| Compound | System | Theory | Remark | Result |
|---|---|---|---|---|
| bare monoclinic HfO2(-111) | C atom (in C11H10Co2O5; bonded to 2 C and 2 Co) of the adsorbed product of the step CCTBA → CO* + C11H10Co2O5* (CCTBA dissociates at its Co-C bond), coverage 0.76 per nm² | r2SCAN ΔSCF on r2SCAN+rVV10 geometries | its lab check passed, but had no case like this; the product may have lower forms | binding energy E$_b$ of the carbon 1s level with respect to the vacuum level of the surface without adsorbates (calibrated to one measured line) 289.67 eV |
| α-cristobalite SiO$_2$ (101) with silanol number α$_{OH}$ = 4.9 nm⁻² (single silanols) | surface O atom (bonded to Si, and to Ga of the adsorbate; 0.3 Å below the adsorbate-free surface's top heavy atom) beside the adsorbed product of the step O-Ga(NMe2)2* + H → O-Ga(NMe2)(NMeCH2)* + H2 (earlier: Ga(NMe2)3 monomer binds at O-H and loses NMe2 as HNMe2), adsorbed at an areal density of 0.61/nm² | r2SCAN on r2SCAN+rVV10 geometries | the product may have lower forms | O Bader charge (ground state) -1.48 e; Bader atomic charge q(O) in the core-hole final state, hole charge counted -0.83 e |